Computed values

| Crystal | System | Functional | Remark | Molecular adsorption energy (negative if bound) [eV] |
|---|---|---|---|---|
| amorphous SiO2 with 4.1 OH per 100 Å² of surface | RuO4 adsorbed on a full inhibitor layer of butylphosphonic acid (bound by BuPO3H2 + OH* → PC4H10O3* + H2O; 3.4 per nm²), cell footprint 1.45 nm² | optB88-vdW//r2SCAN+rVV10 | not checked against measurements; one patch of a glass that a learned potential made; the slab has a lower form | -0.74 |
| bare tungsten(110) | MoF6 adsorbed on a full inhibitor layer of pyridine (bound by pyridine → C5H4N* + ½ H2; 4.7 per nm²), cell footprint 1.48 nm² | r2SCAN+rVV10 | not checked against measurements; the adsorbed precursor is ionized, so this holds only at about one per cell | -2.16 |
| a-Si3N4 with 4.3 NH2/nm² and 4.3 NH/nm² | (cyclopentadienyl)tris(dimethylamido)hafnium adsorbed on a full inhibitor layer of acetic acid (bound by AcOH + NH2* → C2H3O2* + NH3; 4.3 per nm²), cell footprint 1.16 nm² | HSE06-D3(BJ)//r2SCAN+rVV10 | not checked against measurements; one patch of a glass that a learned potential made; the slab has a lower form | -0.90 |
| bare ruthenium(0001) | tricarbonyl(1,3-cyclohexadiene)ruthenium adsorbed on a full inhibitor layer of acetylacetone (enol) (bound by Hacac → C5H7O2* + ½ H2; 2.5 per nm²), cell footprint 1.57 nm² | rev-vdW-DF2//r2SCAN+rVV10 | not checked against measurements | -0.67 |
| amorphous Al2O3 with 7.2 OH per nm² | MoCl5 adsorbed on a full inhibitor layer of iodoethane (bound by EtI + H* → C2H5* + HI; 4.5 per nm²), less one molecule per cell,, 1.11 nm² cell | r2SCAN+rVV10 | not checked against measurements; a better pose may have been missed; one patch of a glass that a learned potential made; the slab has a lower form | -0.72 |
| amorphous HfO2 with 6.7 OH per nm² | HfI4 adsorbed on a full inhibitor layer of acetylacetone (enol) (bound by Hacac + OH* → C5H7O2* + H2O; 3.3 per nm²), less one molecule per cell,, 1.19 nm² cell | ωB97M-V//r2SCAN+rVV10 | not checked against measurements; includes a rearrangement of the surface; one patch of a glass that a learned potential made | -1.88 |